First-principles data

bcc W(110) / 6 atomic planes of Ta-terminated anti-CdI2-type Ta2N(0001) / bcc W(110) junction, layers bottom-up, 9:8:9 surface cells, max. strain 2.1%, close-packed directions parallel by RPBE (remark: the same calculation in r2SCAN missed its lab check; an idealized interface) → adhesion energy between the Ta2N and the upper W 5.45 J/m^2
bcc Mo(110) / 6 atomic planes of O-terminated monoclinic MoO2(010) / bcc Mo(110) junction, bottom-up layer order, 12:3:12 surface meshes in the common cell, largest strain 2.8%, in-plane misorientation of close-packed rows 12° between layers 1 and 2 and 12° between layers 2 and 3 by r2SCAN (remark: this method missed its lab check; an idealized interface; a layer is distorted or partly rebuilt; it has moments that may be an artifact; a lower structure may exist) → adhesion energy between the MoO2 and the upper Mo 3.17 J/m^2
the CsCl-type RuAl(110) / 4 atomic planes of bcc Mo(110) / CsCl-type RuAl(110) junction, listed from the bottom up, matched at 2:4:2 surface cells, strained by up to 3.5%, close-packed rows parallel by RPBE (remark: the same calculation in r2SCAN missed its lab check; an idealized interface) → work of adhesion of the interface between Mo and the upper RuAl 4.75 J/m^2